DFT results

Task: estimate the r2SCAN meta-GGA result for orthorhombic NbSiO$_{4}$ (001) (Pmmn).
Answer: γ$_{surf}$ 1.80 J/m2

Q: What does r2SCAN meta-GGA give for the (001) facet of tetragonal Y$_{5}$Cd$_{4}$Al intermetallic (P4/mmm)?
A: The γ$_{surf}$ is 1.24 J/m2.

Task: estimate the r²SCAN+rVV10 result for the (11-20) surface of Al2(CN2)3 (R-3c).
Answer: γ$_{surf}$ 0.81 J/m2

Q: What does r²SCAN+rVV10 give for monoclinic La$_{5}$N$_{4}$Cl (101) (C2/m)?
A: The γ$_{surf}$ is 0.89 J/m2.

Q: What does r²SCAN+rVV10 give for the (11-20) surface of LuBiO3 (R3c)?
A: The γ$_{surf}$ is 1.17 J/m2.

Task: estimate the r2SCAN meta-GGA result for orthorhombic calcium lutetium oxide CaLu$_{2}$O$_{4}$ (100) (Pnma).
Answer: γ$_{surf}$ 1.21 J/m2

Q: What does r2SCAN meta-GGA give for the (001) surface of Cu2CoSnS4 (I-42m)?
A: The γ$_{surf}$ is 0.46 J/m2.

Q: What does r2SCAN meta-GGA give for tetragonal thallium cadmium tin telluride Tl$_{2}$CdSnTe$_{4}$ (110) (I$\bar{4}$2m)?
A: The γ$_{surf}$ is 0.16 J/m2.